Computed values

rhombohedral InAg (space group No. 166)
functional: PBEsol+D3(BJ)
remark: doubtful: it includes the strain energy of another functional's geometry
energy relative to the P4mm structure: -3.88 meV/atom